{"formula": "ScPd2Si2", "sg": "I4/mmm", "xc": "HSE06", "formation energy per atom [eV per atom]": -0.95}
{"formula": "AlGaN2", "sg": "P-4m2", "xc": "LDA", "remark": "doubtful: it includes the strain energy of another functional's geometry", "formation energy per atom [eV per atom]": -1.18}
{"formula": "Cu2NiO2", "sg": "P-3m1", "xc": "r²SCAN", "formation energy per atom [eV per atom]": -0.59}
{"formula": "HHgCl3", "sg": "P-1", "xc": "r²SCAN+D3(BJ)", "formation energy per atom [eV per atom]": -0.74}